DFT results

palladium hydride (PdH) (space group Fm-3m), +1.6% biaxial strain in (001), no Poisson relaxation
functional: MACE-MPA-0 (machine-learned potential)
strain energy: 4.932 meV per atom
average in-plane stress (tensile positive): 5.282 GPa

beta-quartz silicon dioxide, -0.75% strain applied along the [0001] axis
functional: non-SCC DFTB (tight binding)
strain energy: 0.225 meV per atom
uniaxial stress (tension positive): -0.723 GPa

BiSb3S3Te3 (space group R3m), -1% strain applied along the [100] axis
functional: PBE+D3(BJ)
strain energy: 0.461 meV per atom
uniaxial stress (tension positive): -0.548 GPa

ordered CoP0.5As0.5 (space group Pmc21), -2.4% equibiaxial strain in (001)
functional: PET-MAD-S 1.6 (machine-learned potential)
strain energy: 11.78 meV per atom
average in-plane stress (tensile positive): -6.705 GPa

LaPt5 (space group P6/mmm), +0.8% strain applied along the [1-100] axis
functional: PBEsol
strain energy: 0.706 meV per atom
uniaxial stress (tension positive): 1.595 GPa

GaAlO3 (space group R3c), -1.2% equibiaxial strain in (0001)
functional: PBEsol
strain energy: 4.583 meV per atom
average in-plane stress (tensile positive): -6.455 GPa

Hf3ZrO8 (space group P-4m2), +1.6% biaxial strain in the (110) plane
functional: LDA
strain energy: 7.387 meV per atom
average in-plane stress (tensile positive): 7.087 GPa

TiMoN2 (space group P-6m2), +2% biaxial strain in (0001), no Poisson relaxation
functional: CHGNet 0.3.0 (machine-learned potential)
strain energy: 11.50 meV per atom
average in-plane stress (tensile positive): 8.581 GPa

ordered NiGe0.5Si0.5 (space group Pmc21), -3% equibiaxial strain in (001)
functional: SevenNet-l3i5 (machine-learned potential)
strain energy: 9.355 meV per atom
average in-plane stress (tensile positive): -3.954 GPa

MnSnNP (space group P3m1), +1% uniaxial strain along [1-100]
functional: MACE-MPA-0 (machine-learned potential)
strain energy: 0.234 meV per atom
uniaxial stress (tension positive): 0.440 GPa

In2AlAs2Sb (space group Imm2), applied [010]–[001] shear of +0.75%
functional: PBE
strain energy: 0.161 meV per atom
tangential stress: 0.256 GPa

magnesium tin nitride (MgSnN2) (space group P3m1), -2% equibiaxial strain in (0001)
functional: MACE-MPA-0+D3(BJ) (machine-learned potential)
strain energy: 9.218 meV per atom
average in-plane stress (tensile positive): -5.367 GPa

Na2HCl (space group R-3m), +2% equibiaxial strain in (0001)
functional: PBEsol
strain energy: 1.987 meV per atom
average in-plane stress (tensile positive): 0.910 GPa

thallium(I) chloride (TlCl) (space group Fm-3m), +2.25% uniaxial deformation along [001], cell otherwise fixed
functional: PET-OMAD-S (machine-learned potential)
strain energy: 2.268 meV per atom
uniaxial stress (tension positive): 0.965 GPa

Fe2PtMn9 (space group P4/mmm), +1.5% strain applied along the [100] axis
functional: SevenNet-0 (machine-learned potential)
strain energy: 0.352 meV per atom
uniaxial stress (tension positive): 0.709 GPa

InGa3AlSb5 (space group R3m), +1% biaxial strain in the (0001) plane
functional: revTPSS
strain energy: 1.831 meV per atom
average in-plane stress (tensile positive): 1.018 GPa

Mg14SnSb (space group Amm2), -0.8% equibiaxial strain in (001)
functional: PBEsol
remark: doubtful
strain energy: 0.879 meV per atom

ordered W0.5Mo0.5O3 (space group Cmm2), +0.5% strain applied along the [010] axis
functional: SevenNet-l3i5 (machine-learned potential)
strain energy: 0.138 meV per atom
uniaxial stress (tension positive): 0.587 GPa

Fe2CoNi (space group P4/mmm), +1.5% shear strain between [001] and [100]
functional: PET-OMat-S (machine-learned potential)
strain energy: 0.828 meV per atom
tangential stress: 1.533 GPa

face-centered cubic cobalt, +1% biaxial strain in (110), no Poisson relaxation
functional: MEAM (force field)
strain energy: 3.052 meV per atom
average in-plane stress (tensile positive): 4.317 GPa

YLuO3 (space group P-3m1), +0.5% biaxial strain in the (0001) plane
functional: PET-MAD-S 1.6 (machine-learned potential)
strain energy: 0.657 meV per atom
average in-plane stress (tensile positive): 1.583 GPa

cesium manganese trichloride (CsMnCl3) (space group R-3m), -3% strain applied along the [1-100] axis
functional: PET-OMat-S (machine-learned potential)
remark: not the ground state
strain energy: 2.263 meV per atom
uniaxial stress (tension positive): -0.812 GPa

Cd3S2Te (space group P3m1), -3% biaxial strain in the (0001) plane, other dimensions held
functional: Stillinger-Weber (force field)
strain energy: 21.87 meV per atom
average in-plane stress (tensile positive): -4.682 GPa

Li2ZnSnS4 (space group I-42m), +1.5% strain applied along the [100] axis
functional: PBE
strain energy: 0.479 meV per atom
uniaxial stress (tension positive): 0.476 GPa

TiHfSi (space group P63/mmc), -1.2% equibiaxial strain in (0001)
functional: PET-OMAD-S (machine-learned potential)
strain energy: 4.795 meV per atom
average in-plane stress (tensile positive): -4.009 GPa

carbon (C), 2D sheet, uniaxial strain εyy = +1%, y in-plane and ⊥ shortest lattice vector
functional: MACE-MPA-0 (machine-learned potential)
strain energy: 2.295 meV per atom
2D uniaxial stress σ (positive in tension): 2.826 N/m

BiSb3SeTe5 (space group R3m), +1% biaxial strain in the (0001) plane
functional: MACE-MPA-0+D3(BJ) (machine-learned potential)
strain energy: 1.059 meV per atom
average in-plane stress (tensile positive): 0.539 GPa

Mg6ZnO7 (space group R-3m), +1.6% uniaxial strain along [0001]
functional: rigid-ion Morse (force field)
strain energy: 2.018 meV per atom
uniaxial stress (tension positive): 4.314 GPa

PtSSe, sheet, +1% biaxial strain in its plane
functional: PBE
strain energy: 2.040 meV per atom
mean normal membrane stress (tension positive): 0.974 N/m

Ba2SrTi3O9 (space group P4/mmm), -1% uniaxial strain along [001]
functional: rigid-ion Morse (force field)
strain energy: 0.587 meV per atom
uniaxial stress (tension positive): -1.497 GPa

ordered PbTe0.75Se0.25 (space group Pm-3m), +1% strain applied along the [110] axis
functional: PET-MAD-S 1.6 (machine-learned potential)
strain energy: 0.385 meV per atom
uniaxial stress (tension positive): 0.348 GPa

GeSiN2O (space group P21), +1.5% equibiaxial strain in (100)
functional: PBEsol
remark: doubtful: it includes the strain energy of another functional's geometry
strain energy: 5.795 meV per atom